Calculated properties

Task: estimate the HSE06 ΔSCF on r²SCAN+rVV10 geometries result for an F atom (bonded to C; one of 3 alike) of intact adsorbed CF3COOH on clean (-111) face of HfO2 in the monoclinic phase (adsorbate coverage of 0.76 per nm²) (remark: not checked against measurements; at best metastable, as a reacted form is lower; a bond of the surface opens).
Answer: F 1s XPS chemical shift referenced to the F atom bonded to C in the free CF3COOH molecule -1.73 eV